Q: What does rVV10 give for Cl substituting for Br (next to 3 Mn) in MnFeBr4 (R-3m) (1 in 16)?
A: The spin polarisation near the Fermi level is -92.88 %, the net spin moment of the cell is 36 μB and the largest spin moment on one atom is 4.507 μB.

Task: estimate the r²SCAN result for a neutral Cr vacancy in CrRu5Si4 (P4/mmm) (40-atom cell) (remark: not the ground state; doubtful).
Answer: density of states within about 0.4 eV of the Fermi level 0.339 states/eV per atom